Simulation summary

| Compound | Symmetry | System | Functional | Remark | Result |
|---|---|---|---|---|---|
| bare (0001) surface of α-Al₂O₃ | - | ordered monolayer of the phosphonic acid C11H26NO3P (R-PO(OH)2 → RPO3H* + H*, R = 11-aminoundecyl, H* on a surface anion) | optB88-vdW on rev-vdW-DF2 geometries | this kind of calculation missed its lab check; at one density or more, protons moved, so the layer isn't quite the equation's product; at one density or more, includes a rearrangement of the surface | most stable coverage by energy per molecule (among 2.56, 3.41 and 5.11) 2.56 molecules/nm² |
| bare TiN(100) | - | ordered monolayer of the thiol C12H23F3S (R-SH → RS* + ½ H2, R = 12,12,12-trifluorododecyl), 3.2 molecules per nm², 2 per cell | optB88-vdW on rev-vdW-DF2 geometries | not checked against measurements; noisy by about 0.05 eV | substrate workfunction (WF) before SAM deposition 3.19 eV |
| cubic copper | #225 | (100) cleavage through a layer of substitutional Li on Cu sites, 3.92 Li atoms/nm² (1 per 4 primitive surface cells), charge-neutral supercell, cleaved between atomic layers 1.79 Å apart | r2SCAN+rVV10 on r2SCAN geometries | not checked against measurements | W_sep(with Li) − W_sep(pure) per Li atom for rigid cleavage -0.55 eV; σ_max of the rigid traction–separation curve (estimated at the r²SCAN peak position) 22.3 GPa; relative change in maximum cleavage stress with respect to the pristine crystal, estimated at the separation where the r²SCAN traction peaks -11.8 % |
| amorphous Ga₂O₃ (a-Ga₂O₃) | - | Ga atom (bonded to 4 O; to 5 O without the defect; 2.63 Å from the defect) at an O vacancy holding one H (charge -1; as H on metal; the missing O was bonded to 3 Ga; nearest metals Ga at 1.4 Å, Ga at 1.5 Å, Ga at 2.6 Å, Ga at 2.8 Å and Ga at 3.4 Å) | HSE06 on r2SCAN geometries | such values missed their lab check; a learned potential made the glass; the structure isn't a minimum in HSE06; metals trap two of the electrons | nuclear quadrupole coupling constant C_Q of ⁷¹Ga 47.6 MHz |
| zinc-blende SiGe | F-43m | Hg on Si's site, an ordered alloy, charge 0, spin 1, about C3v symmetry, nucleus: Ge with 4 Si at 2.40 to 2.41 Å, 3.83 Å from the atom with the most spin, mean of 6 alike | PBEsol on HSE06 geometries | the ground state is unsure | atomic spin population (Voronoi partitioning) 0.030 electrons |
| pristine platinum (111) substrate | - | C atom (bonded to H and 2 O) of intact adsorbed HCOOH, coverage 0.94 × 10¹⁴ cm⁻² | PBEsol ΔSCF on r2SCAN+rVV10 geometries | - | C 1s binding energy (referenced to the Fermi level, calibrated to one measured line) 287.42 eV |
| α-quartz silicon(IV) oxide | #154 | nearest-neighbor Zr_{Si}–Liᵢ pair, charge 0, spin 1/2, about C2 symmetry, nucleus: O with 2 Si at 1.61 Å, 3.39 Å from the atom with the most spin, mean of 2 alike | HSE06 | - | integrated p spin density inside the atomic PAW sphere 0.004 electrons |
| oxygen-deficient In-doped rutile TiO₂ (2 Ti-site In and 1 O vacancy in 16 f.u.) | - | lowest-energy configuration found, relaxed to zero stress, space group P1, parent rutile axes with a ≤ b | PBEsol on r2SCAN+rVV10 geometries | not checked against measurements; the rutile cell can't hold a distortion that may lower it | mean Ti Born charge Z* parallel to a 5.63 e; average Ti Born charge Z* parallel to b 5.63 e; average dynamical effective charge of titanium in the c direction 6.86 e; mean In Born charge Z* parallel to a 3.74 e; average In Born charge Z* parallel to b 3.71 e; average dynamical effective charge of indium in the c direction 3.96 e |
| gaseous Rh(acac)3 | - | name: tris(acetylacetonato)rhodium | binary-encounter-Bethe (BEB) theory on G0W0 levels//ωB97X-D3(BJ) | not checked against measurements | total electron ionization cross section at 50 eV 52.4 Å²; total electron ionization cross section at 70 eV 56.0 Å²; total electron ionization cross section at 100 eV 55.3 Å²; total electron ionization cross section at 200 eV 44.9 Å²; total electron ionization cross section at 500 eV 26.9 Å²; total electron ionization cross section at 1000 eV 16.4 Å² |
| Si(111) terminated with one H per outermost Si atom | - | etch step Cl2(g) → Cl (on a further Si) + Cl (on a further Si), with the surface's Si-Si and Si-Si parted, and Si-H formed (the first reaction of Cl2 near the Ge-Si back bond of (*Si)GeCl3), in-plane supercell area: 1.15 nm2 | r2SCAN+rVV10 | - | Cl–Cl distance at the saddle point, bond broken by the reaction 2.45 Å; lower bound on ν‡, the imaginary frequency at the saddle point 297 1/cm |
| pristine (111) facet of Ir | - | ordered monolayer of the phosphonic acid C12H11O3P (R-PO(OH)2 → RPO3H* + ½ H2, R = biphenyl-4-yl), coverage 4.49 molecules nm⁻², 2 per surface cell | rev-vdW-DF2 | this kind of calculation missed its lab check; such changes were mostly too negative | work-function modification Δϕ due to the coating -2.78 eV |
| hexagonal AlTi₂C | #194 | vacancy-mediated scandium diffusion, substitutional on the Al site, paired with V_Al | optB86b-vdW on r2SCAN geometries | the same calculation in r2SCAN missed its lab check; a structure wasn't relaxed in its final electronic state; diffusion in real samples may be far faster | activation energy of diffusion with equilibrium vacancies, referenced to bulk Al 3.95 eV |
| Al4Sb3As | P-43m | interstitial Ru, an ordered alloy | G0W0@r2SCAN + r2SCAN+rVV10 relaxation energies | a lower state may be missing; spin-orbit coupling matters here, and is left out; less sure for a partly filled d or f shell; not converged with the cell's size; not checked against measurements | trap level Et − Ev (+2/+1) 0.56 eV |
| bare GaAs (110) substrate | - | C atom (bonded to 3 H and Pt; C-Pt 2.03 Å) of intact adsorbed Pt(MeCp)Me3, coverage 0.74 × 10¹⁴ cm⁻² | PBEsol ΔSCF on r2SCAN+rVV10 geometries | not checked against measurements; partly dissociated, with a bond stretched by over 18%; less sure, as electrons probably drifted into a level that the hole pulls down | core-level C 1s binding-energy shift (relative to C bonded to 3 H and Pt in gaseous Pt(MeCp)Me3) 0.16 eV |
| amorphous InGaZnO4 (cooled at 3 K/ps) | - | O atom (neighbours Ga at 1.84 Å (which has 4 O), Zn at 2.02 Å (4 O), In at 2.18 Å (5 O), Zn at 2.20 Å (5 O)), defect-free, quenched sample 5, 1 eV broadening, energy scale calibrated to ZnO's measured peak | LAK with a full core hole on r2SCAN geometries | not checked against measurements; a learned potential made the glass | oxygen K-edge photoabsorption cross section at peak 1 of 2 1.11 Mb; O K-edge XANES peak height (absolute cross section, 2nd of 2 peaks) 0.69 Mb |
| Hf-for-Zr substitution at the (010)-plane 180° ferroelectric domain wall in o-phase (Pca2_1) Hf₀.₅Zr₀.₅O₂ | - | tetragonal pattern unchanged across the wall, polar layers unshifted, cations ordered in alternating planes ⊥ c, charge q = 0, defect position (0.5, 0, 0.5) in nonpolar parent-cell coordinates, wall area 53 Å²/defect, non-crossing wall motion (each O stays in its own cation tetrahedron) | LDA on r2SCAN+rVV10 geometries | not checked against measurements; may be far too low, as this method favours a form midway through the step | easier-direction activation barrier for a domain-wall step across the defect 0.105 eV; activation energy of the single wall step that crosses the defect, taken in the harder direction 0.138 eV; domain-wall motion barrier without the defect, for the same wall area 0.080 eV |
| diamond-cubic germanium | - | nearest-neighbor Ga_{Ge}–In_{Ge} pair, spin state with total moment 1 μB for defect charge -1 and 0 μB for defect charge -2 | DD-r2SCAN | the pair isn't bound at some charges; such values missed their lab check | vertical emission energy for radiative electron capture at charge state -1 0.18 eV; vertical photoionisation energy for hole release from charge state -1 0.52 eV |
| HfZrO4 | Pc | S on O's site, polar orthorhombic phase, Hf and Zr in alternate (001) planes, charge -1, spin 1/2, on the O site with 1 Hf and 2 Zr at a mean 2.11 Å, about C1 symmetry, nucleus: S with 2 Zr at 2.37 to 2.41 Å, 2 Hf at 2.47 to 3.00 Å and 2 O at 2.62 to 2.72 Å, part of the defect, 2.37 Å from the atom with the most spin | HSE06 | the isotropic part lacks core polarization | smallest-magnitude principal component of A(³³S) -3.57 MHz; ³³S HFC tensor principal component (intermediate in magnitude) -3.88 MHz; largest-magnitude principal component of A(³³S) -4.39 MHz |
| amorphous In-Zn oxide (In:Zn = 1:2) | - | H atom (neighbours Zn at 1.61 Å (which has 3 O), Zn at 1.79 Å (4 O); nearest O at 2.53 and 2.61 Å) at interstitial H (charge -1; as H on metal; nearest metals Zn at 1.6 Å, Zn at 1.8 Å, Zn at 2.5 Å, In at 2.9 Å and Zn at 3.3 Å) | LAK on r2SCAN geometries | such values missed their lab check, which had only other elements; a learned potential made the glass; usually not the lowest form at this charge | ²H C_Q 0.075 MHz; asymmetry parameter η of the electric field gradient tensor 0.15 |
| hexagonal titanium carbosilicide | #194 | vacancy-mediated chromium diffusion, substitutional on the Si site, paired with V_Si | PBEsol on r2SCAN geometries | - | Cr magnetic moment in the lowest-energy configuration 1.60 μ_B |
| bare NiAl(110) | - | ordered monolayer of the amine C4H11N (R-NH2 → RNH2*, R = butyl), 3.46 molecules per nm², 2 per cell | BEEF-vdW on rev-vdW-DF2 geometries | this kind of calculation missed its lab check; such changes were mostly too negative | work-function modification Δϕ due to the coating -2.45 eV |
| V_O in a-In-Ga-O (In:Ga = 1:5) | - | 10 sites averaged, 1 In and 2 Ga around the O site | HSE06 | a learned potential made the glass; not checked against measurements | lowest single-hop migration barrier of the vacancy in charge state +2 0.69 eV |
| TS1 for H₃O⁺ acid hydrolysis of the Ge-Si bond in GeH(OH)₂-SiH₃, a SiGe cluster model, in water | - | 3 further explicit waters, etchant at 1 mol/L, dissociative path; at this point: Ge-Si breaks and H transfer | B3LYP-D4/C-PCM | - | d(Ge–Si) for the bond to the leaving group 2.674 Å; imaginary frequency magnitude 1232 1/cm |
| HfSiO4 | I41/amd | F on O's site next to a vacancy of Hf, charge 0, spin 1/2, about C1 symmetry, nucleus: Si with 4 O at 1.60 to 1.69 Å, 1.69 Å from the atom with the most spin | PBEsol on HSE06 geometries | this charge is never the stable one | atomic spin population (Voronoi partitioning) -0.006 electrons |
| clean cobalt (0001) surface | - | reaction F* + BF2* → BF3 (ligand's removal by a reducing agent's fragment; following BF3 → BF2* + F*; the grafted B is bonded to two Co of the surface), 0.84 nm² simulation cell | RPBE//r2SCAN+rVV10 | not checked against measurements | activation barrier 0.40 eV; reverse barrier height with respect to the products in their adsorbed state 0.91 eV |
| cubic strontium titanium trioxide | - | Bi_{Ti}, atoms exchanged with reservoirs of the pure elements | HSE06 | a hybrid suits this metal reservoir poorly; not checked against measurements | defect formation energy with EF halfway between the VBM and CBM 8.21 eV; most stable charge state with the Fermi level at midgap 1 e; formation energy E_f of the defect with charge +1 for a Fermi level at the top of the valence band 6.54 eV |
| HCl-modified AlN(0001) (1.0 HCl adsorbed per nm², top Al initially 75% NH₂-capped and 25% NH₃-capped) | - | in-plane supercell area: 1.00 nm2 | r2SCAN+rVV10 | a rebuilt layer, which a real surface needn't reach; the polar slab has an unscreened field | mean Bader charge (added Cl held by hydrogen bonds alone) -0.79 e |
| Sn_Ti-doped TiO₂ anatase (I41/amd) at 6.25% Ti-site occupancy (1.8×10^21 cm^-3) | - | periodic charge-neutral doping, pristine r2SCAN lattice constants, SOC not included | r2SCAN | not checked against measurements | doped-to-undoped conduction band velocity ratio at the filling level for one electron per dopant, corrected for supercell band folding 1.02; spectral weight of the unfolded conduction band at the hypothetical EF for n = N_dopant 86 %; relative Sn weight in conduction-band states at the one-electron-per-dopant filling level 0.0 %; pre-doping CB weight on the replaced atom at EF for 1 e⁻ per dopant 6.0 % |
| Si(OH)₃-OPO(OH)₂ + H2O (NH₃-assisted) in aqueous solution, Si-O bond cleavage (phosphosilicate glass cluster model) | - | 3 additional explicit water molecules, 1 M etchant, associative mechanism | ωB97M-V/SMD//B3LYP-D4 | this method missed its lab check | electronic energy of the pre-reaction complex with respect to the separated reactants -138.4 kJ mol⁻¹; ΔEel(separated reactants → TS1, Si–O formation + H transfer) -86.8 kJ mol⁻¹; ΔE_elec of the intermediate (adduct) vs. separated reactants -104.9 kJ mol⁻¹; electronic energy ΔE of the second TS (rupture of the Si–O bond) measured from the separated reactants -98.5 kJ mol⁻¹; electronic energy of the post-reactive complex measured from the reactants at infinite separation -133.7 kJ mol⁻¹ |
| layered hexagonal (held flat) Zn0.67Mg0.33O with Sc on 8.33% of the cation sites and compensating vacancies on 4.17% of the cation sites | - | stress-free, one quasi-random Zn26Mg16Sc4O48 cell | LDA | not checked against measurements | energy relative to the wurtzite phase -5.4 meV per formula unit |
| gaseous Rh(hfac)(C2H4)2 | - | name: bis(ethylene)(hexafluoroacetylacetonato)rhodium | binary-encounter-Bethe (BEB) theory on G0W0 levels//ωB97X-D3(BJ) | not checked against measurements | total electron ionization cross section at 70 eV 35.3 Å²; total electron ionization cross section at 100 eV 35.9 Å²; total electron ionization cross section at 200 eV 30.6 Å²; total electron ionization cross section at 500 eV 19.1 Å²; total electron ionization cross section at 1000 eV 11.9 Å² |
| O_i in a-In-Ga-O (In:Ga = 3:1) | - | where the defect of charge 0 is a peroxide species, first O coordinated to Ga at 2.07 Å and In at 2.25 and 2.61 Å, second to In at 2.05 and 2.19 Å | HSE06 (relaxed in HSE06) | a learned potential made the glass; not checked against measurements, and a related check on crystals missed; one site in one model; a lower form of another sort isn't counted | trap depth Ec − Et (0/-1) 0.36 eV; trap level Et − Ev (0/-1) 1.98 eV |